Mo₃Ir in No. 223, titanium substitutional on molybdenum, 1 in 24
functional: MACE-MPA-0 (machine-learned potential)
substitution energy E_sub: -0.89 eV

Cs3Rb2I5 in C2/m
functional: HSE06
smallest interatomic separation: 3.757 Å

D88 V₅Si₃, niobium substitutional on vanadium (15-fold site), 1 in 20
functional: PBEsol
electronic density of states near the Fermi level (within about 0.4 eV): 0.818 states/eV per atom
maximum local spin moment: 0.000 μ_B

LaCu₂GaGe in No. 107, tin substitutional on gallium, 1 in 5
functional: HSE06
electronic density of states near the Fermi level (within about 0.4 eV): 0.294 states/eV per atom

BaTiAs₂O₈ in No. 147, nitrogen substitutional on oxygen (4-fold site), 1 in 24
functional: rVV10
remark: doubtful: it includes the strain energy of another functional's geometry
substitution energy E_sub: 5.04 eV

TiMnS₄ in No. 10
functional: r2SCAN+rVV10
magnetic moment per atom: 0.50 μB/atom

TaNbC₂ in No. 2, neutral vacant tantalum site (site 2 of 2), 32-atom cell, from the pure elements
functional: PBEsol
defect formation energy: 5.06 eV

HP3-SiS₂, iron substitutional on silicon, 6.25% Fe
functional: PBEsol
total spin moment per cell: 4 μ_B
maximum local spin moment: 2.743 μ_B

Sc4RuCo in I422, (100) surface, 12.5 Å film
functional: PBEsol
calculated E_g: 0.00 eV

Nb₂W₂O₁₁ in No. 166
functional: r2SCAN+rVV10
remark: doubtful
hole effective mass (harmonic mean over directions): 2.427 m0

La₄Ga₃Sn in No. 25, neutral vacant lanthanum site (next to 5 Ga and 2 Sn), 32-atom cell, from the pure elements
functional: r²SCAN
defect formation energy: 3.00 eV

Hf₂Ti₄In₂C (101) surface in No. 139, 19.6 Å film
functional: r²SCAN
⟨d_NN⟩: 2.329 Å
height difference between the highest and lowest nuclei in the film: 17.87 Å
smallest interatomic separation: 2.076 Å